compound; space group; system; functional; remark; result
Nb5C2N3; R-3m; +2% biaxial strain parallel to (10-10); PBE; doubtful; near-Fermi-level density of states (DOS, window half-width ≈ 0.2 eV) 0.410 states/eV per atom
HgCd2BeTe4; Pm; -; PBE; -; calculated lowest direct bandgap 0.563 eV
NdNaS2; R-3m; +0.5% biaxial strain parallel to (0001); PBE; -; "max. atomic spin moment m_s 3.020 μB; energy difference ΔE with respect to the unstrained lattice 0.373 meV per atom; mean in-plane normal stress in the tension-positive convention 0.485 GPa"
NiFe5; Cmmm; 7.5 GPa; PBE; -; V/N 11 Å³ per atom